First-principles data

[MACE-MPA-0 (machine-learned potential)] MoLaO4 (space group No. 141) (remark: without LO-TO splitting): highest Γ-point phonon frequency = 750 cm-1
[vdW-DF-cx] SrAsH (space group No. 160), biaxial ε∥ = -0.75%, (0001) plane: directionally averaged hole effective mass (harmonic mean) = 0.237 m₀, strain energy = 0.575 meV per atom, ⟨σ∥⟩ (tension positive) = -0.571 GPa